crystal, symmetry, case, theory, remark, result
SrSc0.5Tb1.5S4, No. 62, random substitutional alloy, HSE06, 4f levels left out, calculated E_g bowing factor 0.01 eV
CsSH, I4/m, "(110) surface, ending in half a plane of Cs2S2 over H, from the bulk band edges", HSE06, -, conduction band minimum below the vacuum level 0.6 eV
Rb2SnTe5, No. 140, "(110) surface, terminated by half a layer of Rb over Te, from the bulk band edges", HSE06, -, E_vac − E_VBM 3.1 eV
Ca2GaMoO6, No. 14, "(001) surface, terminated by half a layer of Ca2O2 over 2 O", r2SCAN+U, -, height of occupied surface states above the valence-band maximum (VBM) 0.15 eV; scalar surface stress ½ Tr f (positive if tensile) 0.0 N/m
CdSiAsP, Cc, Nb on Si's site, DD-RSH-CAM, -, ε(+1/0) − E_v 0.48 eV; E_c − ε(+1/0) 1.35 eV; ε(0/-1) − E_v 1.29 eV; E_c − ε(0/-1) 0.55 eV
zincochromite (zinc chromite), -, "(110) surface, terminated by half a layer of O over half a layer of Cr, half a layer of O and ZnCrO2", r2SCAN+U, -, magnetic moment within the atomic spheres of the uppermost Cr atoms 2.14 Bohr magnetons
CuBeGaSe3, No. 8, "point defect Mg_Cu, under the most favorable growth conditions for the defect", r2SCAN with HSE06 band edges, -, formation energy E_f of the defect with charge +1 for a Fermi level at the top of the valence band -0.07 eV; formation energy E_f of the defect with charge -1 for a Fermi level at the top of the valence band 3.11 eV
InSiS3, No. 12, "point defect F_S, 4i site at (0.31, 0, 0.11)", r2SCAN+rVV10 with HSE06 band edges, -, "PL FWHM (300 K, hole capture, initial charge 0) 0.41 eV"
LiRuO2, No. 58, "(100) surface, terminated by O over LiRu", r2SCAN, -, scalar surface stress ½ Tr f (positive if tensile) -0.8 N/m
CsYbS2, No. 166, "(10-11) surface, terminated by half a layer of Cs over S", r2SCAN+rVV10, -, magnetic moment within the atomic spheres of the uppermost Yb atoms 0.74 Bohr magnetons
half-Heusler titanium cobalt antimonide, -, "(111) surface, terminated by Ti over Co, from the bulk band edges", HSE06, -, conduction band minimum below the vacuum level 2.9 eV
ErBi2O4Cl, No. 123, "(102) surface, terminated by O over O and Bi, from the bulk band edges", r2SCAN, 4f levels left out, conduction band minimum below the vacuum level 4.1 eV
Sr2GeF8, No. 12, "(20-1) surface, terminated by F over F and Sr, from the bulk band edges", r2SCAN, -, E_vac − E_VBM 9.7 eV
rutile (titanium(IV) oxide), -, (Al_Ti + Nb_Ti) complex, HSE06, sensitive to the host's soft mode, ε(+2/+1) − E_v 0.30 eV; E_c − ε(+2/+1) 3.08 eV; ε(+1/0) − E_v 0.36 eV; E_c − ε(+1/0) 3.02 eV; ε(0/-1) − E_v 3.07 eV; E_c − ε(0/-1) 0.31 eV
ZnIn4Ga, No. 97, "(101) surface, terminated by half a layer of In over In and Zn", r2SCAN, -, vacuum work function 4.0 eV
ordered Mg0.25Cd0.25Zn0.5O, No. 121, "(102) surface, terminated by O over MgCdZn2O2, from the bulk band edges", r2SCAN, -, conduction band minimum below the vacuum level 4.6 eV
layered perovskite Li2La2Ti3O10, -, "(103) surface, terminated by half a layer of TiO over O, from the bulk band edges", HSE06, -, E_vac − E_VBM 6.8 eV
Mg2WO5, Cmcm, "(001) surface, ending in Mg over O", r2SCAN, -, Δz of surface Mg (positive away from the slab center) -0.95 angstrom
CuAu-ordered Ga0.5Al0.5N, No. 115, "point defect Ga_Al, under the most favorable growth conditions for the defect", r2SCAN with HSE06 band edges, -, defect formation energy at mid-gap 0.05 eV
ordered Mg0.2Hg0.4Cd0.4Te, No. 119, "(1110) surface, terminated by MgHg2Cd2Te5 over MgHg2Cd2Te5, from the bulk band edges", r2SCAN+rVV10, -, conduction band minimum below the vacuum level 4.7 eV
YCuS2, No. 62, point defect Cr_Cu, r2SCAN with HSE06 band edges, -, ε(+2/+1) − E_v 0.42 eV; E_c − ε(+2/+1) 2.25 eV; ε(+1/0) − E_v 1.06 eV; E_c − ε(+1/0) 1.61 eV; ε(0/-1) − E_v 2.65 eV; E_c − ε(0/-1) 0.02 eV
SrZr4(AsO4)6, No. 148, "(0001) surface, terminated by Zr over 3 O and 3 O", r2SCAN, -, Δz of surface Zr (positive away from the slab center) -0.60 angstrom
breyite (monocalcium silicate), -, "point defect F_O, 2i, frac. coords. 0.45 0.69 0.86, growth conditions minimizing the defect's E_form", r2SCAN with HSE06 band edges, -, formation energy E_f of the defect with charge +1 for a Fermi level at the top of the valence band -1.98 eV; formation energy E_f of the defect with charge 0 for a Fermi level at the top of the valence band 3.32 eV; formation energy E_f of the defect with charge -1 for a Fermi level at the top of the valence band 6.79 eV
Sr2NiReO6, No. 87, -, r2SCAN, -, magnitude of m_s(Ni) with SOC 1.67 Bohr magnetons; magnitude of m_s(Re) with SOC 0.42 Bohr magnetons; spin contribution to the total magnetic moment with SOC 2.92 μB per formula unit
barium magnesium carbonate, No. 148, point defect H_i, r2SCAN with HSE06 band edges, -, ε(+1/-1) − E_v 3.08 eV; E_c − ε(+1/-1) 3.17 eV
ordered Ba0.5Sr0.5CuO2, No. 38, "(110) surface, terminated by BaSrCu2O4 over BaSrCu2O4, from the bulk band edges", r2SCAN, -, E_vac − E_VBM 3.7 eV
C4H7LiO2, No. 14, -, r2SCAN+rVV10, -, exfoliation energy 8.7 meV/Å^2; layer exfoliation energy (ΔE_exf) 7 meV/atom; single-layer ionisation potential 6.41 eV; 1L electron affinity 0.73 eV; vertical distance between the top and bottom atoms of a layer 10.89 angstrom
VAu4, No. 87, "(121) surface, terminated by VAu4 over VAu4", r2SCAN, -, scalar surface stress ½ Tr f (positive if tensile) 3.0 N/m
ZnInGaTeSe3, No. 1, "(001) surface, terminated by half a layer of Ga over Te, from the bulk band edges", HSE06, -, E_vac − E_VBM 5.8 eV
NiAs-type VP, P63/mmc, "(10-10) surface, ending in P over 2 V", r2SCAN, -, surface energy per unit area 1.6 J/m²
Ti3O, P-31c, "neutral O vacancy, site 2a at 0 0 0.25, O-rich", r2SCAN, -, ΔE_f 6.0 eV
HfZr3O, Pm-3m, "(100) surface, ending in HfZr over Zr2O and, on the other side, ending in Zr2O over HfZr", r2SCAN, -, average surface energy 1.64 J/m²; mean surface stress (f_xx + f_yy)/2 (tension positive) 2.6 N/m